monoclinic GaB₃As₂BiSb in Cm
functional: PET-OMat-S (machine-learned potential)
cell volume per atom: 19 A^3/atom

rhombohedral BaCa₂Ta₂O₈ in R3m
functional: r²SCAN
cell volume per atom: 16 A^3/atom

Cs2Na2Mg4SbAs3 in I4mm, -2.4% biaxial strain in the (001) plane
functional: r²SCAN
cell volume per atom: 30 A^3/atom

monoclinic Pd₂PtTeS₅ in Cm
functional: SCAN+rVV10
cell volume per atom: 19 A^3/atom